DFT results

## Y₂Pd₁₂BiAs (I4/mmm)
LDA results
density of states within about 0.4 eV of the Fermi energy: 0.488 states/eV per atom

## Hf₂CS MAX phase (P6₃/mmc)
r2SCAN results
density of states within about 0.2 eV of the Fermi energy: 0.170 states/eV per atom